Computed values

Compound & Case & Functional & Y Hirshfeld charge [e] & Partial charge per Cl atom (Hirshfeld) [e] & Hirshfeld charge on the NMe2 ligand [e] & Hirshfeld Nα − Nβ for the Y atom & Unpaired spin population on each chlorine from Hirshfeld analysis & Hirshfeld spin population on the dimethylamido ligand \\
\hline
gaseous YCl2(NMe2)⁺ & doublet, cation of: dichloro(dimethylamido)yttrium & ωB97X-D3(BJ) & 1.03 & -0.21 & 0.40 & 0.04 & 0.00 & 0.95 \\